Simulation summary

Q: What does PET-OMat-S (machine-learned potential) give for Li3LaBi2 (space group P-3m1) (-1% equibiaxial strain in (0001))?
A: The strain energy per atom is 1.293 meV/atom and the direction-averaged in-plane stress σ_ip (positive for tension) is -0.861 GPa.

Q: What does MACE-MPA-0 (machine-learned potential) give for ThFe4Al8 (space group I4/mmm) (ε = +1.5% along [110], all other strain components zero)?
A: The strain energy per atom is 2.026 meV/atom and the uniaxial stress σ (positive in tension) is 2.845 GPa.